Simulation summary

Within r2SCAN+rVV10, a CsCl-type ThTe (100)/cubic CsPbF3 (100) junction, coincidence cell 2 is found to have a shortest nearest-neighbor distance across the interface of 2.23 angstrom and an interface dipole of -0.0636 eV.

Within r2SCAN+rVV10, a hexagonal V2AlC (0001)/cubic ZnS (111)B junction, coincidence cell 2 is found to have a shortest nearest-neighbor distance across the interface of 2.29 angstrom and an interface dipole of -0.382 eV.

Within r2SCAN+rVV10, a body-centered tetragonal In (001)/tetragonal CdZnTe2 (100) [zincblende (110)] junction is found to have a shortest nearest-neighbor distance across the interface of 2.85 angstrom and an interface dipole of -0.517 eV.

Within r2SCAN+rVV10, a tetragonal MoSi2 (001)/rhombohedral Bi4Te3 (01-15) junction is found to have a shortest nearest-neighbor distance across the interface of 2.65 angstrom and an interface dipole of 0.416 eV.

an oP10-CrB4 (001)/TiO2 (101) [P42/mnm] junction was studied in r2SCAN+rVV10, where its shortest nearest-neighbor distance across the interface equals 1.45 angstrom and its interface dipole equals 0.129 eV.

a cubic TiN (100)/anti-PbCl2-type Cs2S (100) junction was studied in r2SCAN+rVV10, where its shortest nearest-neighbor distance across the interface equals 3.31 angstrom and its interface dipole equals 0.885 eV.

a trigonal TiS2 (0001)/cubic C (111) junction was studied in r2SCAN+rVV10, where its shortest nearest-neighbor distance across the interface equals 1.88 angstrom.

Within r2SCAN+rVV10, P-6m2 WC(10-10) on I-4 Cu2ZnSnSe4(001), fit 3 is found to have a shortest nearest-neighbor distance across the interface of 2.07 angstrom and an interface dipole of 0.0520 eV.

Within r2SCAN+rVV10, a tetragonal CoPt (100)/hexagonal BN (0001) junction is found to have a shortest nearest-neighbor distance across the interface of 2.42 angstrom and an interface dipole of 1.25 eV.

P-4m2 InGaAs2(100) [zincblende (110)] on Fd-3m C(110) was studied in r2SCAN+rVV10, where its shortest nearest-neighbor distance across the interface equals 1.99 angstrom.

Within r2SCAN+rVV10, Fm-3m VN(100) on Pna21 BiInO3(010), fit 3 is found to have a shortest nearest-neighbor distance across the interface of 1.97 angstrom and an interface dipole of -0.557 eV.

a rhombohedral PdCoO2 (0001)/tetragonal InGaAs2 (100) [zincblende (110)] junction, coincidence cell 4 was studied in r2SCAN+rVV10, where its shortest nearest-neighbor distance across the interface equals 2.29 angstrom and its interface dipole equals -0.0313 eV.